First-principles data

PBEsol run on monoclinic Mn3Co2Ni7 (space group No. 10), -1.6% biaxial strain parallel to (001) finished: longest Mn–neighbour distance in the first coordination sphere = 2.525 angstrom, strain perpendicular to the (001) plane = 1.140 %
PBEsol run on orthorhombic Nb2CrMnP2 (space group No. 31) finished: longest Mn–neighbour distance in the first coordination sphere = 2.927 angstrom